We ran DFT (PBEsol) on the (11-20) face of Al1 O6 Sc1 Y2 [P-6m2, No. 187] (7.0 Å thin film) and found that its surface energy is 1.1 J m⁻².
When the (100) surface of W2MoSi6 [Fmmm] (9.1 Å film) is calculated with r2SCAN meta-GGA (remark: doubtful: it includes the strain energy of another functional's geometry), the surface energy is 2.4 J m⁻².